Relaxed structures from a DFT study of a Ga vacancy near the interface of pseudomorphic In0.5Ga0.5As on InP(001)

They can include metastable forms and reference structures, such as a clean host or a free molecule. Learned potentials proposed many of the starting structures, and made any amorphous part.

A periodic cell (As112Ga47In144P80, charge +1), relaxed in HSE06:
383
Lattice="11.8138 11.8138 0 -11.8138 11.8138 0 0 0 35.5036" pbc="T T T"
As 1.536 4.35 0.749
As 4.37 7.486 0.746
As -4.369 10.257 0.749
As 1.532 10.257 0.75
As 7.441 10.255 0.748
As -7.44 13.393 0.747
As -1.535 13.392 0.747
As -4.372 16.161 0.744
As 1.534 16.161 0.749
As -1.535 19.298 0.746
As 1.537 22.07 0.749
As -1.535 1.58 0.751
As -7.44 7.485 0.752
As -1.536 7.49 0.752
As 4.368 13.393 0.751
As 7.44 16.168 0.757
In 0.007 0.017 2.182
Ga -2.95 2.971 2.235
Ga 2.96 2.97 2.23
In -5.904 5.927 2.195
In 0.005 5.925 2.181
In 5.911 5.921 2.176
Ga -8.856 8.875 2.233
Ga -2.949 8.881 2.239
Ga 2.955 8.875 2.231
Ga 8.863 8.873 2.229
In -5.899 11.831 2.18
In 0.001 11.83 2.184
In 5.909 11.828 2.181
Ga -2.951 14.781 2.229
Ga 2.952 14.781 2.237
In 0.002 17.734 2.18
As -1.593 4.477 3.679
As 4.315 4.474 3.676
As -4.308 7.389 3.69
As 1.6 7.38 3.679
As -7.496 10.38 3.676
As -1.595 10.386 3.689
As 4.309 10.379 3.677
As 10.22 10.377 3.674
As -10.209 13.287 3.678
As -4.306 13.287 3.678
As 1.593 13.285 3.686
As 7.504 13.284 3.677
As -1.596 16.284 3.676
As 4.306 16.284 3.684
As -4.308 19.19 3.674
As 1.599 19.189 3.676
In 0.015 2.985 5.119
In -5.899 8.898 5.137
In 0.008 8.885 5.126
In 5.91 8.88 5.116
In -5.897 14.794 5.121
In -0.005 14.788 5.13
In 5.908 14.785 5.123
In 0.006 20.695 5.117
Ga -2.945 5.934 5.169
Ga 2.962 5.931 5.164
Ga -8.844 11.839 5.162
Ga -2.951 11.846 5.177
Ga 2.954 11.832 5.168
Ga 8.867 11.835 5.158
Ga -2.951 17.74 5.161
Ga 2.95 17.74 5.171
As -4.321 4.446 6.61
As 1.599 4.451 6.621
As -1.576 7.422 6.622
As 4.327 7.42 6.618
As -10.214 10.35 6.604
As -4.324 10.378 6.638
As 1.59 10.351 6.628
As 7.494 10.351 6.609
As -7.478 13.33 6.618
As -1.594 13.339 6.64
As 4.321 13.32 6.62
As 10.238 13.328 6.602
As -4.318 16.265 6.621
As 1.573 16.261 6.628
As -1.581 19.227 6.611
As 4.329 19.226 6.615
In 0.031 0.045 8.051
Ga -2.941 2.986 8.069
Ga 2.978 2.989 8.088
In -5.905 5.926 8.083
In 0.021 5.944 8.087
In 5.913 5.939 8.083
Ga -8.844 8.89 8.076
Ga -2.953 8.891 8.084
Ga 2.963 8.883 8.097
Ga 8.865 8.884 8.071
In -0.005 11.837 8.084
In 5.911 11.833 8.078
In -5.886 11.888 8.116
Ga -2.962 14.815 8.118
Ga 2.947 14.788 8.085
In -0.014 17.748 8.097
As -1.581 4.461 9.541
As -4.308 7.401 9.548
As -7.475 10.367 9.544
As 10.249 10.375 9.512
As -10.202 13.324 9.546
As 7.505 13.321 9.536
As 1.605 19.217 9.547
As 4.334 4.473 9.573
As 1.611 7.412 9.577
As -1.604 10.374 9.559
As 4.329 10.366 9.571
As 1.582 13.317 9.558
As -4.332 13.39 9.629
As -1.615 16.308 9.608
As 4.314 16.26 9.555
As -4.312 19.235 9.559
In 0.031 3.007 11.001
Ga -2.947 5.925 11.015
In -5.894 8.881 11.011
In -0.015 8.882 11.013
In 5.897 8.86 11.04
Ga 2.938 11.833 11.021
Ga -8.81 11.868 10.999
Ga -2.965 11.854 11.028
Ga 8.934 11.885 10.962
In -0.016 14.79 11.022
In 5.909 14.781 11.016
Ga 2.956 17.738 11.022
In 0.064 20.77 10.975
Ga 2.989 5.942 11.052
In -5.881 14.923 11.14
Ga -3.003 17.778 11.085
As 7.558 10.405 12.438
As -4.318 4.447 12.48
As 1.6 4.47 12.497
As -1.583 7.386 12.489
As -10.163 10.385 12.471
As -4.319 10.361 12.489
As 1.554 10.374 12.481
As -7.464 13.331 12.499
As -1.612 13.333 12.506
As 4.329 13.285 12.483
As 10.258 13.333 12.467
As 1.568 16.276 12.493
As 4.34 19.2 12.479
As -1.553 19.317 12.478
As 4.361 7.391 12.559
As -4.384 16.483 12.709
Ga -2.953 2.966 13.928
Ga 2.971 2.989 13.94
Ga -8.82 8.879 13.923
Ga -2.954 8.868 13.933
Ga 2.933 8.892 13.912
In -11.754 11.87 13.907
Ga -3.012 14.808 13.939
Ga 2.953 14.775 13.937
In -5.897 5.913 13.974
In 0.002 5.924 13.987
As 8.763 8.855 13.952
In -5.902 11.827 13.974
In -0.03 11.833 13.976
In 5.889 11.797 13.994
In 0.013 17.783 13.991
In 5.962 6.28 14.397
As 10.242 10.327 15.312
As -1.601 4.408 15.417
As 4.313 4.445 15.43
As -4.305 7.409 15.421
As 1.611 7.402 15.428
As 4.344 10.241 15.423
As -7.491 10.323 15.427
As -1.598 10.312 15.427
As -10.206 13.332 15.428
As -4.309 13.317 15.434
As 1.625 13.281 15.411
As 7.506 13.3 15.401
As -1.559 16.205 15.409
As 4.323 16.216 15.416
As 1.649 19.223 15.417
In 5.952 8.405 16.531
Ga 8.788 11.728 16.831
In -0.048 2.915 16.91
Ga -2.956 5.902 16.866
Ga 2.912 5.851 16.904
In 0.002 8.842 16.907
In -5.898 8.859 16.915
Ga -8.875 11.802 16.861
Ga -2.952 11.805 16.869
Ga 2.987 11.763 16.86
In -5.963 14.731 16.886
In 0.055 14.722 16.931
In 5.914 14.751 16.905
Ga 2.983 17.705 16.874
In 0 20.643 16.85
Ga -2.698 17.353 17.203
As 7.351 10.172 18.117
As -4.371 4.505 18.34
As -1.54 7.284 18.347
As 4.359 7.255 18.324
As -10.317 10.407 18.32
As 1.541 10.406 18.339
As 10.23 13.117 18.306
As -1.525 13.187 18.349
As 4.388 13.166 18.327
As 4.383 19.1 18.349
As 1.476 4.473 18.36
As -4.37 10.425 18.353
As -7.465 13.175 18.36
As -4.439 16.244 18.421
As 1.562 16.317 18.352
As -1.52 19.108 18.359
In 5.92 11.665 19.823
In 2.922 2.931 19.91
In -2.954 8.848 19.907
In 2.955 8.827 19.888
In 8.792 8.851 19.881
In 11.784 11.788 19.941
In 2.978 14.728 19.908
In 8.841 14.714 19.882
In 2.938 20.66 19.887
In -0.03 5.882 19.961
In 5.855 5.914 19.983
In -5.919 11.792 19.955
In 0.013 11.789 19.951
In -2.944 14.696 19.961
In 0.032 17.684 19.974
In 5.914 17.702 19.951
P 7.352 13.21 21.321
P 1.444 1.464 21.396
P -1.499 4.364 21.389
P -4.437 7.39 21.4
P 1.464 7.376 21.39
P 7.369 7.378 21.408
P -7.397 10.295 21.395
P -1.467 10.3 21.401
P 4.442 10.277 21.377
P -4.453 13.27 21.43
P 1.478 13.291 21.399
P -7.399 16.189 21.41
P -1.469 16.203 21.405
P 4.445 16.198 21.395
P 1.475 19.205 21.405
P -1.502 22.09 21.372
In 2.966 11.784 22.845
In 8.843 11.784 22.842
In -0.019 2.928 22.893
In -2.964 5.875 22.855
In 2.936 5.884 22.864
In -5.916 8.841 22.89
In 0.002 8.835 22.892
In 5.896 8.838 22.902
In -8.877 11.791 22.858
In -2.95 11.78 22.876
In -5.92 14.748 22.91
In 0.009 14.743 22.901
In 5.914 14.699 22.851
In -2.958 17.699 22.869
In 2.962 17.694 22.86
In -0.022 20.652 22.888
P 1.465 4.412 24.347
P -1.489 7.352 24.339
P 4.414 7.353 24.349
P 1.485 10.324 24.339
P 7.382 10.322 24.348
P -1.481 13.267 24.35
P 4.427 13.257 24.338
P 10.313 13.253 24.337
P 1.483 16.234 24.349
P 7.375 16.203 24.322
P 4.421 19.171 24.347
P 1.463 22.134 24.341
P -4.435 10.319 24.352
P -7.405 13.26 24.35
P -4.432 16.232 24.353
P -1.489 19.171 24.352
In -0.009 5.889 25.823
In -2.956 8.836 25.82
In 2.949 8.844 25.825
In -5.914 11.797 25.825
In 0.006 11.795 25.82
In 5.905 11.795 25.826
In 2.959 14.746 25.817
In 8.852 14.745 25.817
In -8.872 14.75 25.825
In -2.954 14.751 25.827
In -5.913 17.706 25.829
In 0 17.705 25.827
In 5.906 17.687 25.808
In -2.96 20.659 25.828
In 2.944 20.657 25.819
In -0.012 23.609 25.821
P -1.486 4.412 27.291
P -4.438 7.358 27.285
P 1.468 7.369 27.293
P -7.392 10.321 27.292
P -1.479 10.321 27.288
P 4.427 10.323 27.297
P -10.351 13.274 27.294
P -4.437 13.277 27.294
P 1.476 13.277 27.292
P 7.377 13.276 27.297
P -7.391 16.229 27.295
P -1.478 16.232 27.296
P 4.429 16.227 27.293
P -4.438 19.184 27.299
P 1.471 19.185 27.297
P -1.483 22.137 27.299
In -0.006 2.943 28.77
In -2.957 5.894 28.769
In 2.949 5.898 28.771
In -5.91 8.844 28.762
In -0.003 8.851 28.769
In 5.904 8.852 28.774
In -8.865 11.803 28.769
In -2.954 11.802 28.766
In 2.953 11.805 28.773
In 8.857 11.805 28.775
In -5.91 14.757 28.77
In 0.002 14.757 28.768
In 5.906 14.757 28.772
In -2.954 17.712 28.773
In 2.954 17.71 28.769
In -0.002 20.665 28.773
P 1.475 4.416 30.243
P -1.487 7.383 30.24
P 4.42 7.384 30.244
P -4.429 10.319 30.236
P 1.478 10.323 30.242
P 7.385 10.325 30.247
P -7.394 13.29 30.241
P -1.484 13.29 30.239
P 4.422 13.292 30.245
P 10.327 13.292 30.247
P -4.429 16.23 30.242
P 1.481 16.23 30.243
P 7.385 16.23 30.246
P -1.485 19.199 30.246
P 4.423 19.197 30.242
P 1.478 22.138 30.246
In 0 -0.001 31.701
In -2.955 2.953 31.741
In 2.952 2.951 31.735
In -5.907 5.905 31.701
In -0.002 5.905 31.7
In 5.906 5.905 31.699
In -8.859 8.858 31.736
In -2.955 8.857 31.733
In 2.952 8.859 31.737
In 8.861 8.859 31.738
In -5.906 11.809 31.694
In 0 11.812 31.698
In 5.907 11.814 31.704
In -2.952 14.764 31.733
In 2.954 14.766 31.738
In 0.002 17.719 31.7
P -1.474 4.455 33.198
P 4.434 4.452 33.192
P -4.437 7.365 33.195
P 1.467 7.365 33.194
P -7.377 10.359 33.194
P -1.473 10.359 33.191
P 4.433 10.361 33.195
P 10.342 10.361 33.196
P -10.344 13.271 33.196
P -4.437 13.269 33.189
P 1.469 13.27 33.193
P 7.375 13.273 33.2
P -1.472 16.265 33.191
P 4.435 16.267 33.196
P -4.438 19.177 33.194
P 1.471 19.177 33.195
In 0.002 2.961 34.648
In -5.904 8.867 34.648
In 0 8.868 34.646
In 5.908 8.867 34.645
In -5.904 14.772 34.642
In 0.002 14.773 34.645
In 0.003 20.68 34.647
In -2.953 5.916 34.698
In 2.955 5.913 34.691
In -8.856 11.82 34.692
In -2.951 11.82 34.69
In 2.954 11.821 34.694
In 8.863 11.821 34.696
In 5.908 14.777 34.653
In -2.951 17.726 34.69
In 2.956 17.727 34.696

A periodic cell (As112Ga47In144P80, net moment 1 μB), relaxed in HSE06:
383
Lattice="11.8138 11.8138 0 -11.8138 11.8138 0 0 0 35.5036" pbc="T T T"
As 1.536 4.35 0.75
As 4.37 7.486 0.748
As -4.369 10.257 0.75
As 7.441 10.255 0.749
As -7.44 13.393 0.747
As -1.536 13.392 0.748
As -4.372 16.161 0.745
As -1.535 19.297 0.747
As 1.537 22.07 0.75
As -1.534 1.58 0.752
As -7.441 7.485 0.752
As -1.537 7.49 0.753
As 1.532 10.257 0.751
As 4.368 13.393 0.753
As 1.534 16.161 0.75
As 7.44 16.168 0.757
In 0.008 0.017 2.185
Ga -2.949 2.971 2.237
Ga 2.96 2.97 2.232
In -5.904 5.927 2.197
In 0.005 5.925 2.183
In 5.911 5.921 2.179
Ga -8.855 8.876 2.235
Ga -2.949 8.882 2.241
Ga 2.955 8.875 2.233
Ga 8.864 8.873 2.231
In -5.899 11.831 2.183
In 0.001 11.83 2.188
In 5.909 11.828 2.184
Ga -2.951 14.782 2.232
Ga 2.952 14.781 2.239
In 0.003 17.734 2.183
As -1.593 4.476 3.68
As 4.315 4.474 3.679
As -4.309 7.39 3.691
As 1.6 7.38 3.681
As -7.497 10.38 3.678
As -1.596 10.386 3.691
As 4.309 10.379 3.679
As 10.221 10.377 3.676
As -10.209 13.288 3.68
As -4.306 13.288 3.681
As 1.593 13.286 3.688
As 7.505 13.285 3.678
As -1.596 16.284 3.679
As 4.307 16.285 3.686
As -4.308 19.191 3.676
As 1.599 19.19 3.678
In 0.015 2.985 5.124
In -5.9 8.899 5.143
In 0.008 8.885 5.131
In 5.91 8.88 5.122
In -5.897 14.796 5.128
In -0.005 14.789 5.137
In 5.909 14.785 5.128
In 0.007 20.695 5.124
Ga -2.946 5.934 5.171
Ga 2.962 5.931 5.169
Ga -8.844 11.84 5.166
Ga -2.95 11.847 5.182
Ga 2.954 11.833 5.172
Ga 8.868 11.835 5.163
Ga -2.951 17.741 5.166
Ga 2.95 17.742 5.175
As -4.32 4.448 6.613
As 1.598 4.451 6.624
As -1.578 7.421 6.623
As 4.328 7.419 6.621
As -10.214 10.351 6.607
As -4.325 10.38 6.642
As 1.59 10.353 6.63
As 7.495 10.352 6.612
As -7.479 13.33 6.621
As -1.594 13.34 6.644
As 4.322 13.32 6.622
As 10.238 13.327 6.606
As -4.318 16.267 6.626
As 1.573 16.263 6.631
As -1.58 19.228 6.615
As 4.328 19.227 6.619
In 0.03 0.044 8.061
Ga -2.941 2.986 8.075
Ga 2.978 2.99 8.095
In -5.905 5.927 8.089
In 0.02 5.945 8.092
In 5.913 5.94 8.092
Ga -8.846 8.891 8.085
Ga -2.953 8.892 8.089
Ga 2.963 8.884 8.102
Ga 8.864 8.885 8.078
In -0.005 11.839 8.091
In 5.91 11.832 8.085
In -5.886 11.89 8.126
Ga -2.96 14.817 8.127
Ga 2.948 14.789 8.09
In -0.014 17.748 8.107
As -1.58 4.46 9.546
As -7.476 10.368 9.55
As 10.249 10.374 9.518
As 7.505 13.322 9.539
As 4.334 4.471 9.577
As -4.31 7.404 9.553
As 1.609 7.413 9.577
As -1.604 10.373 9.561
As 4.33 10.364 9.575
As -10.201 13.324 9.551
As 1.584 13.319 9.56
As -4.333 13.393 9.634
As -1.614 16.309 9.615
As 4.315 16.261 9.557
As -4.311 19.238 9.563
As 1.602 19.221 9.555
In 0.032 3.006 11.012
Ga -2.947 5.926 11.02
In -5.896 8.883 11.024
In -0.013 8.885 11.02
Ga 2.94 11.833 11.025
Ga -8.81 11.868 11.011
Ga -2.963 11.856 11.034
Ga 8.928 11.881 10.97
In -0.013 14.79 11.034
In 5.907 14.781 11.023
Ga 2.955 17.738 11.029
In 0.055 20.765 10.993
Ga 2.992 5.948 11.057
In 5.897 8.857 11.054
Ga -3.003 17.783 11.097
In -5.879 14.929 11.154
As 7.56 10.402 12.446
As -4.319 4.449 12.483
As 1.605 4.471 12.501
As -1.582 7.387 12.492
As -10.165 10.384 12.477
As -4.32 10.366 12.496
As 1.558 10.374 12.486
As -7.462 13.33 12.506
As -1.61 13.328 12.506
As 4.33 13.284 12.487
As 10.257 13.33 12.472
As 1.57 16.28 12.496
As 4.336 19.202 12.486
As -1.553 19.31 12.496
As 4.369 7.378 12.566
As -4.376 16.481 12.714
Ga -2.955 2.965 13.932
Ga -8.835 8.87 13.939
Ga -2.952 8.873 13.938
Ga 2.945 8.89 13.913
In -11.761 11.861 13.92
Ga 2.947 14.771 13.94
Ga 2.981 2.994 13.951
In -5.901 5.913 13.98
In 0.006 5.925 13.991
As 8.754 8.84 13.971
In -5.895 11.839 13.993
In -0.023 11.84 13.982
In 5.887 11.791 13.999
Ga -2.968 14.831 13.957
In -0.016 17.738 14.019
In 5.994 6.281 14.426
As 10.242 10.312 15.323
As -1.6 4.408 15.419
As 4.331 4.44 15.442
As -4.306 7.412 15.423
As 1.614 7.405 15.428
As 4.345 10.241 15.432
As -7.493 10.323 15.426
As -1.599 10.319 15.428
As -10.204 13.331 15.428
As -4.309 13.341 15.438
As 1.613 13.298 15.423
As 7.504 13.301 15.402
As 4.317 16.218 15.417
As 1.62 19.223 15.421
As -1.604 16.235 15.454
In 5.968 8.395 16.532
Ga 8.787 11.722 16.828
Ga 2.981 11.772 16.848
Ga -3.077 17.719 16.843
In -0.044 2.914 16.914
Ga -2.956 5.903 16.866
Ga 2.924 5.855 16.9
In 0.003 8.848 16.905
In -5.902 8.861 16.92
Ga -8.874 11.801 16.866
Ga -2.956 11.822 16.866
In -5.939 14.758 16.94
In 0.013 14.758 16.916
In 5.908 14.751 16.904
Ga 2.965 17.709 16.87
In -0.032 20.616 16.901
As 7.36 10.168 18.12
As -4.372 4.504 18.339
As 4.372 7.246 18.328
As -1.538 7.285 18.346
As -10.317 10.405 18.318
As 1.544 10.409 18.339
As 10.232 13.114 18.304
As -1.528 13.192 18.349
As 4.384 13.165 18.327
As 1.551 16.318 18.349
As -1.562 19.053 18.323
As 4.377 19.1 18.346
As 1.484 4.474 18.358
As -4.37 10.43 18.351
As -7.464 13.172 18.36
As -4.386 16.279 18.391
In 5.922 11.659 19.813
In 2.927 2.927 19.911
In 2.964 8.823 19.876
In -2.956 8.851 19.902
In 0.007 11.793 19.941
In -2.956 14.726 19.931
In 2.969 14.734 19.897
In 8.841 14.71 19.877
In -0.001 17.7 19.942
In 5.908 17.703 19.946
In -2.978 20.639 19.851
In 2.932 20.659 19.889
In -0.027 23.595 19.941
In -0.026 5.88 19.955
In -5.918 11.796 19.958
In -5.936 17.677 19.955
P 7.351 13.207 21.318
P 1.443 1.463 21.397
P -1.499 4.364 21.386
P -4.439 7.389 21.397
P 1.467 7.377 21.386
P 7.369 7.374 21.384
P -7.396 10.293 21.395
P -1.467 10.3 21.399
P 4.443 10.275 21.373
P -4.445 13.276 21.424
P 1.477 13.291 21.395
P -7.402 16.187 21.415
P -1.469 16.203 21.401
P 4.442 16.197 21.392
P 1.469 19.197 21.398
P -1.503 22.089 21.373
In -2.965 5.875 22.848
In 2.966 11.783 22.834
In 8.844 11.78 22.836
In 5.913 14.698 22.843
In -2.962 17.702 22.848
In -0.019 2.927 22.89
In 2.938 5.883 22.859
In -5.917 8.84 22.888
In 0.003 8.835 22.884
In 5.906 8.826 22.882
In -8.877 11.79 22.855
In -2.953 11.784 22.868
In -5.919 14.742 22.902
In 0.005 14.747 22.891
In 2.956 17.697 22.852
In -0.019 20.649 22.878
P 1.464 4.412 24.346
P -1.488 7.351 24.336
P 4.417 7.354 24.344
P 1.486 10.323 24.335
P 7.38 10.318 24.342
P -1.481 13.266 24.347
P 4.427 13.255 24.335
P 10.311 13.252 24.337
P -4.431 16.232 24.346
P 1.483 16.233 24.347
P 7.375 16.202 24.319
P -1.491 19.169 24.346
P 4.421 19.169 24.346
P 1.463 22.132 24.341
P -4.434 10.318 24.351
P -7.404 13.258 24.351
In -0.009 5.888 25.82
In -2.956 8.835 25.816
In 2.952 8.843 25.817
In -5.914 11.795 25.821
In 0.005 11.795 25.814
In 5.905 11.792 25.818
In -8.872 14.749 25.82
In 2.959 14.746 25.811
In 8.851 14.744 25.813
In -2.955 14.752 25.817
In -5.912 17.704 25.82
In -0.002 17.704 25.817
In 5.906 17.686 25.804
In -2.959 20.657 25.819
In 2.945 20.655 25.814
In -0.013 23.608 25.816
P -1.487 4.412 27.291
P -4.438 7.357 27.285
P 1.469 7.369 27.291
P -7.392 10.319 27.292
P -1.478 10.32 27.286
P 4.427 10.322 27.295
P -10.351 13.273 27.293
P -4.436 13.276 27.291
P 1.477 13.276 27.29
P 7.376 13.274 27.294
P -7.391 16.229 27.293
P -1.478 16.231 27.293
P 4.429 16.226 27.291
P -4.438 19.183 27.295
P 1.47 19.183 27.295
P -1.484 22.135 27.297
In -0.007 2.942 28.767
In -2.958 5.893 28.768
In 2.949 5.897 28.767
In -5.909 8.843 28.759
In -0.002 8.85 28.765
In 5.905 8.851 28.769
In -8.866 11.802 28.766
In -2.953 11.801 28.761
In 2.954 11.804 28.768
In 8.857 11.804 28.77
In -5.91 14.757 28.765
In 0.002 14.756 28.763
In 5.906 14.755 28.769
In -2.954 17.711 28.767
In 2.954 17.708 28.765
In -0.002 20.664 28.768
P 1.475 4.416 30.242
P -1.487 7.382 30.24
P 4.42 7.384 30.243
P -4.429 10.319 30.235
P 1.478 10.323 30.241
P 7.384 10.324 30.246
P -7.394 13.289 30.24
P -1.484 13.289 30.238
P 4.422 13.29 30.245
P 10.326 13.291 30.246
P -4.429 16.23 30.241
P 1.48 16.229 30.241
P 7.384 16.228 30.246
P -1.485 19.197 30.244
P 4.423 19.195 30.241
P 1.478 22.136 30.244
In 2.952 2.95 31.732
In -0.002 5.905 31.698
In 5.907 5.904 31.696
In -2.955 8.857 31.732
In 2.952 8.858 31.735
In -5.906 11.808 31.692
In 0 11.811 31.696
In 5.907 11.813 31.702
In 11.813 11.811 31.7
In -2.952 14.763 31.73
In 2.954 14.765 31.736
In 8.859 14.765 31.74
In 0.002 17.718 31.697
In 5.907 17.718 31.7
In -2.953 20.672 31.736
In 2.955 20.67 31.734
P -1.474 4.454 33.198
P 4.434 4.452 33.191
P -4.438 7.364 33.195
P 1.467 7.364 33.194
P -7.378 10.358 33.193
P -1.473 10.359 33.191
P 4.433 10.36 33.195
P 10.341 10.359 33.196
P -10.345 13.271 33.195
P -4.437 13.268 33.189
P 1.469 13.27 33.194
P 7.375 13.272 33.2
P -1.472 16.265 33.191
P 4.434 16.266 33.197
P -4.438 19.177 33.193
P 1.47 19.176 33.195
In 0.003 2.96 34.648
In -5.904 8.867 34.649
In 0 8.868 34.647
In 5.908 8.866 34.646
In -5.904 14.772 34.642
In 0.002 14.773 34.646
In 0.004 20.68 34.647
In -2.953 5.915 34.698
In 2.955 5.913 34.691
In -8.856 11.82 34.692
In -2.951 11.82 34.69
In 2.954 11.82 34.695
In 8.863 11.82 34.696
In 5.908 14.776 34.654
In -2.951 17.725 34.69
In 2.956 17.726 34.696
